Simulation summary

r2SCAN meta-GGA gives a (001) slab of orthorhombic iridium monosilicide (9.4 Å film) an electronic DOS in a window of about ±0.2 eV centered on the Fermi energy of 0.490 states/eV per atom. PW91 predicts that a slab model of the (0001) surface of Mn3Ir (about 8 Å thick) has an electronic DOS in a window of about ±0.2 eV centered on the Fermi energy of 1.125 states/eV per atom. DFT (PBE) gives a chlorine dopant on an oxygen site in a sheet of yttrium oxide iodide (1 in 8) a theoretical widest DOS gap near the Fermi level EF of 3.536 eV and a theoretical HOMO-LUMO energy gap ΔEHL of 0.000 eV. WC predicts that a (100) slab of titanium monosilicide (Cmmm, No. 65) (10.9 Å film) has an electronic DOS in a window of about ±0.2 eV centered on the Fermi energy of 0.643 states/eV per atom. DFT (PBE) predicts that TiInO3 (R3c) has a net spin moment of 0.14 μB per atom. DFT (PBEsol) gives a (111) slab of sodium monoxide (Fm-3m, No. 225) (16.0 Å film) an electron affinity χ of 1.41 eV. r2SCAN meta-GGA gives Co4Pd3 (C2/m, No. 12) an electronic DOS in a window of about ±0.2 eV centered on the Fermi energy of 0.772 states/eV per atom, a spin polarization near EF of -66.31 % and a max. atomic spin moment ms of 2.075 Bohr magnetons. vdW-DF-C09 gives a sheet of WMoO6 (Pm) (1 layer) (remark: doubtful) an ionization potential (IP) of 8.51 eV. DFT (PBEsol) predicts that a (110) slab of CsCl-type iron monoaluminide (10.3 Å film) has a surface formation energy of 2.26 J/m². rev-vdW-DF2 gives SrAl4 (I4/mmm, No. 139) an electronic DOS in a window of about ±0.4 eV centered on the Fermi energy of 0.272 states/eV per atom. DFT (PBEsol) gives a (110) slab of LiMgPtSn (F-43m, No. 216) (6.8 Å film) a work function of 4.03 eV. MACE-MPA-0 (machine-learned potential) predicts that CrFeSeTe (P3m1, No. 156) has a VRH shear modulus G of 23.99 GPa, a Young's modulus (Voigt–Reuss–Hill average) of 61.71 GPa, an elastic constant C11 of 84.53 GPa, an elastic constant C12 of 41.49 GPa, an elastic constant C13 of 33.80 GPa and an elastic constant C33 of 56.99 GPa. r2SCAN meta-GGA gives a neutral nitrogen vacancy (next to 2 In and 4 Sc) in ordered Sc0.5In0.5N (P4/mmm, No. 123) (32-atom cell) (remark: doubtful) a theoretical widest DOS gap near the Fermi level EF of 0.885 eV. DFT (PBE) gives a (001) slab of B20-type rhodium monogermanide (9.7 Å film) (remark: doubtful: it includes the strain energy of another functional's geometry) a surface formation energy of 1.07 J/m². rev-vdW-DF2 gives a 2D form of 2H graphite (carbon) (2 layers) a nearest-neighbor distance averaged over all atoms of 1.425 Å, a height difference Δz between the highest and lowest atoms of 3.365 Å and an average interlayer distance d of 3.364 Å. rev-vdW-DF2 predicts that PdNiGe2 (P21/m) has an electronic DOS in a window of about ±0.2 eV centered on the Fermi energy of 0.317 states/eV per atom.